Q: What does DFT-r2SCAN give for an interstitial Y atom in sp²-bonded a-BN (for q = +1, averaged over cells with only the lowest-energy site of each counted) (remark: this method missed its lab check; the glass is a bond-switching model)?
A: The first-neighbour distance of the Y atom is 2.32 Å.

Task: estimate the DFT-r2SCAN result for amorphous SiOCN with 11% H and one added Y atom (for q = 0, averaged over cells with only the lowest-energy site of each counted) (remark: this method missed its lab check; the glass is a bond-switching model; charge or spin leaves the guest in some cells).
Answer: first-neighbour distance of the Y atom 2.08 Å